Calculated properties

[HSE06@PBE] wurtzite beryllium monoxide [P63mc], uniaxially strained by -3% along [0001]: computed direct gap E_g,dir = 9.570 eV [experiment: unstrained BeO (P63mc): band gap = 10.59 eV (ground-state structure, not zinc-blende)]
[DFT-PBE] Sr3AlAs3 [Cmce], -3% uniaxial strain along [100]: computed direct gap E_g,dir = 0.963 eV
[GW (G₀W₀@PBE)] In2GaAlS6 [R3], under an applied pressure of 1 GPa: computed direct gap E_g,dir = 1.640 eV
[DFT (LDA)] BAlAs2 [P-4m2]: computed direct gap E_g,dir = 0.728 eV